According to DFT-LDA, In$_{3}$Al$_{3}$P$_{5}$Sb [P3m1] has a density of states within about 0.4 eV of the Fermi energy of 0.099 states/eV per atom.
At the DFT-LDA level, VMo$_{2}$TaSe$_{8}$ [P3m1] (+0.75% uniaxial strain along [11-20]) shows a density of states within about 0.4 eV of the Fermi energy of 0.329 states/eV per atom, a spin polarization near the Fermi level of -9.13 % and a largest local spin magnetic moment μ$_{spin}$ of 0.871 Bohr magnetons.
At the HSE06 hybrid DFT level, Nb$_{8}$Ni$_{3}$Pd [C2/m] shows a density of states within about 0.4 eV of the Fermi energy of 0.627 states/eV per atom.
At the OFR2 level, Hf4Ta4Ti7Mn [P-43m] (on the lattice of Hf4Ta4MnRu7) shows a density of states within about 0.4 eV of the Fermi energy of 1.451 states/eV per atom.
According to DFT (PBEsol), Ta$_{6}$NbWC$_{4}$N$_{4}$ [Fmm2] has a density of states within about 0.4 eV of the Fermi energy of 0.440 states/eV per atom.
At the LAK level, Ni$_{3}$GeSi$_{2}$ [Pmm2] (+6.75% shear strain between [001] and [100]) shows a density of states within about 0.4 eV of the Fermi energy of 0.283 states/eV per atom.
According to BEEF-vdW, Nb8CuNi3Ga12 [R-3m] has a density of states within about 0.4 eV of the Fermi energy of 0.491 states/eV per atom.
According to AM05, Pd$_{4}$NiAgIn$_{6}$ [I4/mmm] has a density of states within about 0.4 eV of the Fermi energy of 0.325 states/eV per atom.
At the r2SCAN meta-GGA level, Ca$_{7}$As$_{3}$O$_{2}$ [I4/mmm] shows a density of states within about 0.4 eV of the Fermi energy of 0.427 states/eV per atom, an isotropic shear modulus μ (Hill approximation) of 37.09 GPa, an E$_{Hill}$ of 92.60 GPa, an elastic stiffness constant C$_{11}$ of 114.6 GPa, an elastic stiffness constant C$_{12}$ of 35.92 GPa and an elastic stiffness constant C$_{13}$ of 39.54 GPa.
At the rev-vdW-DF2 level, NbMoTe$_{4}$ [P$\bar{3}$m1] (-1% biaxial strain in the (0001) plane) shows a density of states within about 0.4 eV of the Fermi energy of 0.502 states/eV per atom, an energy relative to the unstrained structure of 2.470 meV/atom and a mean in-plane stress σ$_{∥}$ (positive = tensile) of -1.316 GPa.
At the HSEsol level, LuScNb$_{2}$Si$_{2}$ [Ima2] shows a density of states within about 0.4 eV of the Fermi energy of 0.600 states/eV per atom.
According to r2SCAN meta-GGA, Nb$_{2}$V$_{2}$PdIn [Cmm2] (-0.8% uniaxial strain along [010]) has a density of states within about 0.4 eV of the Fermi energy of 0.754 states/eV per atom, an energy relative to the unstrained structure of 0.841 meV/atom and an applied uniaxial stress (σ > 0 for tension) of -1.731 GPa.
According to r2SCAN meta-GGA, Nb2MnAu9 [P4/mmm] has a density of states within about 0.4 eV of the Fermi energy of 0.711 states/eV per atom, a spin polarization near the Fermi level of -5.70 % and a largest local spin magnetic moment μ$_{spin}$ of 4.354 Bohr magnetons.
According to SG4, Hf$_{5}$Zr$_{3}$Pt$_{2}$Cu$_{2}$ [Cm] has a density of states within about 0.4 eV of the Fermi energy of 0.687 states/eV per atom.
At the vdW-DF level, Ca$_{8}$Pd$_{6}$CuAg [Fmm2] shows a density of states within about 0.4 eV of the Fermi energy of 0.371 states/eV per atom.
According to HSE06 hybrid DFT, Y$_{7}$Ni$_{2}$TeSe [Imm2] (+1% uniaxial strain along [001]) (remark: doubtful: the average over energy may be far from the value at the Fermi level itself, and can even change the other way) has a density of states within about 0.4 eV of the Fermi energy of 0.639 states/eV per atom.
At the MS-B86bl level, Pt$_{2}$Ni$_{3}$CuAl$_{6}$ [Amm2] shows a density of states within about 0.4 eV of the Fermi energy of 0.328 states/eV per atom.
At the PBEsol+D3(BJ) level, Au$_{8}$Zn$_{2}$Al [C2/m] (-3% biaxial strain in the (100) plane) shows a density of states within about 0.4 eV of the Fermi energy of 0.261 states/eV per atom.
According to DFT (PBEsol), V4AgAuS8 [Cm] (at 4.5 GPa) has a density of states within about 0.4 eV of the Fermi energy of 0.557 states/eV per atom.
At the DFT (PBEsol) level, MoNi$_{9}$As$_{2}$ [P4/mmm] (on the lattice of MoNi9Sb2) shows a density of states within about 0.4 eV of the Fermi energy of 1.099 states/eV per atom, a spin polarization near the Fermi level of -1.76 % and a largest local spin magnetic moment μ$_{spin}$ of 0.203 Bohr magnetons.
According to AM05, Y$_{5}$Ge$_{3}$ [P6$_{3}$/mcm] (at 3 GPa) has a density of states within about 0.4 eV of the Fermi energy of 0.639 states/eV per atom.
According to r2SCAN meta-GGA, V4MoSi3 [I4/mcm] (on the lattice of Nb4MoSi3) has a density of states within about 0.4 eV of the Fermi energy of 0.845 states/eV per atom.
According to MS-B86bl, SrMnIrAs$_{2}$ [F222] has a density of states within about 0.4 eV of the Fermi energy of 0.435 states/eV per atom and a largest local spin magnetic moment μ$_{spin}$ of 2.951 Bohr magnetons.
According to revTPSS, MoSeTe [Pm] (-1.5% biaxial strain in the (001) plane) has a density of states within about 0.4 eV of the Fermi energy of 0.303 states/eV per atom.
At the r2SCAN meta-GGA level, Nb3Ru5Ni4 [Pmmm] (-1% biaxial strain in the (100) plane) shows a density of states within about 0.4 eV of the Fermi energy of 0.770 states/eV per atom, an energy relative to the unstrained structure of 3.221 meV/atom and a mean in-plane stress σ$_{∥}$ (positive = tensile) of -3.967 GPa.
According to r2SCAN+rVV10, Ta$_{3}$WTi$_{2}$C$_{6}$ [P$\bar{3}$m1] (+1% uniaxial strain along [11-20]) has a density of states within about 0.4 eV of the Fermi energy of 0.316 states/eV per atom, an energy relative to the unstrained structure of 1.688 meV/atom and an applied uniaxial stress (σ > 0 for tension) of 4.970 GPa.
According to r2SCAN+rVV10, Hf$_{4}$NbMoSe$_{6}$Te$_{6}$ [P1] has a density of states within about 0.4 eV of the Fermi energy of 0.320 states/eV per atom, a spin polarization near the Fermi level of 5.55 % and a largest local spin magnetic moment μ$_{spin}$ of 1.045 Bohr magnetons.
At the AM05 level, Mn2NbVO8 [P2/m] shows a density of states within about 0.4 eV of the Fermi energy of 0.495 states/eV per atom, a spin polarization near the Fermi level of -24.91 % and a largest local spin magnetic moment μ$_{spin}$ of 2.630 Bohr magnetons.
According to vdW-DF2, ZnFeCr$_{3}$AlSe$_{8}$ [R3m] (remark: not the ground state) has a density of states within about 0.4 eV of the Fermi energy of 0.367 states/eV per atom, a spin polarization near the Fermi level of -15.23 % and a largest local spin magnetic moment μ$_{spin}$ of 3.070 Bohr magnetons.
According to optB88-vdW, Sc$_{5}$BiSiSe$_{3}$S$_{2}$ [Cm] has a density of states within about 0.4 eV of the Fermi energy of 0.369 states/eV per atom.
At the SOGGA level, Mn$_{3}$PtPdNi$_{7}$ [Pmmm] (at 1.5 GPa) shows a density of states within about 0.4 eV of the Fermi energy of 1.099 states/eV per atom, a spin polarization near the Fermi level of 12.12 % and a largest local spin magnetic moment μ$_{spin}$ of 3.246 Bohr magnetons.
According to DFT-LDA, TaNbO4 [Pmn21] (at 5 GPa) has a density of states within about 0.4 eV of the Fermi energy of 0.422 states/eV per atom.